Simulation summary

## intermetallic V₂Al in No. 136, under biaxial strain of -3.6% in the (001) plane
PET-OMat-S (machine-learned potential) results
average volume per atom: 13.5 Å^3/atom

## PbGe9 in Imm2
SCAN results
average volume per atom: 24.5 Å^3/atom

## GeSe, freestanding sheet, uniaxial ΔL/L_0 = +0.8% along the in-plane direction orthogonal to a shortest lattice vector
HSE06@PBE results
calculated bandgap: 2.93 eV

## In3B3N5P in P3m1
rev-vdW-DF2 results
N(E) within ~0.4 eV of E_F: 0.181 states/eV per atom

## niobium zirconium titanium silicide NbZrTi₂Si₄ in No. 6
PBEsol results
average volume per atom: 15.4 Å^3/atom

## NaGaOTe in No. 160, under 2 GPa pressure
PBE+D4 results
N(E) within ~0.2 eV of E_F: 0.567 states/eV per atom

## SnSi4Ge5 in I-4, +1.6% uniaxial strain along [001]
LDA results
average volume per atom: 21.9 Å^3/atom

## ZrMoSe₃Te in No. 156
r²SCAN+rVV10 results
lattice parameter a: 3.522 Å
cell length c: 13.47 Å
ρ: 6.332 g/cm3
avg. NN distance r_NN: 2.652 Å
shortest Te nearest-neighbour distance: 2.906 Å
largest Te–ligand distance in the first coordination shell: 2.906 Å